Calculated properties

According to revTPSS, ScAlN2 in P3m1 has a volume of 12.5 Å^3/atom.
According to rigid-ion Morse (force field), Mg5ZnO6 in P31m (at 10 GPa) has a volume of 10.5 Å^3/atom.